Simulation summary

- antipolar Pbca Hf0.5Zr0.5O2 (001) slab in vacuum (6 cation layers), indexed on a 10.0 × 5.2 × 5.1 Å cell, Hf and Zr in alternate planes, bare, doped with 1 Si for Hf per 53 Å² cell, dopants in the second cation layer: LDA on r2SCAN+rVV10 geometries (remark: not checked against measurements) silicon doping energy ΔE for film + SiO2 (α-cristobalite) → doped film + HfO2 (monoclinic) 0.704 eV per Si, vacuum-level step change ΔΔE_vac (doped minus undoped, dopant side minus opposite side) 0.91 eV
- free-standing (111) slab of polar orthorhombic (Pca21) ZrO2 with 6 cation layers, polar axis c, with 1 × (OH⁻ added on the positive face and H⁺ added on the negative face), doped with 1 Si for Zr per 46 Å² cell, dopants in the outermost cation layer at the polarization's positive face: r2SCAN on r2SCAN+rVV10 geometries (remark: not checked against measurements) silicon doping energy ΔE for film + SiO2 (α-cristobalite) → doped film + ZrO2 (monoclinic) 0.788 eV per Si